crystal, space group, system, method, remark, result
NaTi₉Ta₄NS₂₅(0001) slab, "P3, no. 143", -, RPBE, relaxed again to a c axis 11% longer than its try's, E_ads(H) from RPBE -0.09 eV; RPBE adsorption energy of OH 1.01 eV; E_ads(H) − E_ads(OH) (RPBE) -1.09 eV
Mg₅Pt₆Tl(001) slab, "P4/nmm, no. 129", -, RPBE, relaxed again to a volume 9% larger than its try's, E_ads(H) from RPBE -0.15 eV
Zn₈FeGa₃O₉N₃(010) slab, "P1, no. 1", -, RPBE, -, E_ads(H) from RPBE -0.65 eV; RPBE adsorption energy of OH -0.16 eV; E_ads(H) − E_ads(OH) (RPBE) -0.49 eV
TiCuH, P4/nmm, "(001) surface, slab: large", RPBE, -, E_ads(H) from RPBE -0.33 eV
NiBe₃(111) slab, "Pm3̄m, no. 221", -, RPBE, -, E_ads(H) from RPBE -0.42 eV
Zr₂AgH₃(001) slab, "P4/mmm, no. 123", -, RPBE, -, E_ads(H) from RPBE -0.10 eV; E_ads(N) from RPBE -0.73 eV; ΔE_H* − ΔE_N* (RPBE) 0.63 eV
BiRhSe(100) slab, "P2₁3, no. 198", -, RPBE, -, E_ads(H) from RPBE 0.01 eV
RuCuGe₂(101) slab, "Pmn2₁, no. 31", -, RPBE, -, E_ads(H) from RPBE -0.06 eV
Mn5Co2N, Cmmm, "(010) surface, slab: large", RPBE, -, E_ads(H) from RPBE -0.06 eV; E_ads(N) from RPBE -0.58 eV; ΔE_H* − ΔE_N* (RPBE) 0.52 eV
Hf6TiN8, P-1, (212) surface, RPBE, -, E_ads(H) from RPBE -0.09 eV
Sc₄W₄C₇(011̄2) slab, "R3m, no. 160", -, RPBE, -, E_ads(H) from RPBE -0.69 eV
Zr₂CO(100) slab, "Fd3̄m, no. 227", slab: large, RPBE, -, E_ads(H) from RPBE -0.25 eV